Calculated properties

formula & space group & case & theory & work function Φ [eV] \\
\hline
Ba$_2$CuO$_3$(100) surface & Immm, #71 & film 7.5 angstroms in thickness & r2SCAN+rVV10 & 2.1 \\
Ru$_2$AuAl$_3$(110) surface & P4/mmm, #123 & film 6.5 angstroms in thickness & DFT-PBEsol & 4.8 \\
Au$_5$Zn$_4$Ge(101) surface & P4/mmm, #123 & film 6.3 angstroms in thickness & DFT-r2SCAN & 4.6 \\
L12 PdCu3 & Pm-3m & (311) surface, 4.4 Å film & r2SCAN+SOC & 4.7 \\